Simulation summary

When Sr2Pt2Al [Fdd2] is calculated with r2SCAN meta-GGA, the bulk modulus B_0 is 68 GPa.
When TiO2 [Pbca] is calculated with r2SCAN meta-GGA, the bulk modulus B_0 is 218 GPa. Experiment gives TiO2 (rutile, P42/mnm) a bulk modulus of 210 GPa (298 K).
We ran r2SCAN meta-GGA on Ca2YTh3Sb6 [P-31m] and found that its bulk modulus B_0 is 58 GPa.
We ran r²SCAN+rVV10 on Ca3C16I2 [R-3m] and found that its bulk modulus B_0 is 78 GPa.
We ran r²SCAN+rVV10 on Er10ZrCoNi7Bi11 [P1] and found that its bulk modulus B_0 is 87 GPa.
When NaSr4SnSe2S2 [P2/c] is calculated with r2SCAN meta-GGA, the bulk modulus B_0 is 41 GPa.
We ran r2SCAN meta-GGA on Tl2Rh5O10 [P21/m] and found that its bulk modulus B_0 is 69 GPa.
When Mg3ZrS4 [P63/mmc] is calculated with r2SCAN meta-GGA, the bulk modulus B_0 is 93 GPa.
We ran r2SCAN meta-GGA on RaSi5PN9 [Pmn21] and found that its bulk modulus B_0 is 197 GPa.
When Sr5NiPd2Zn2 [Pnma] is calculated with r2SCAN meta-GGA, the bulk modulus B_0 is 32 GPa.
We ran r²SCAN+rVV10 on Nb4W9Se26 [P-62c] and found that its bulk modulus B_0 is 48 GPa.
When Ge7Nb3N12 [P63/mcm] is calculated with r2SCAN meta-GGA, the bulk modulus B_0 is 128 GPa.